Task: estimate the rev-vdW-DF2 result for Fe2 Se5 Ta2 Te1 in Pm (remark: not the ground state; doubtful: it includes the strain energy of another functional's geometry).
Answer: mixing energy relative to FeTaTe3 and FeTaSe3 in the P21/m structure 14.48 meV per atom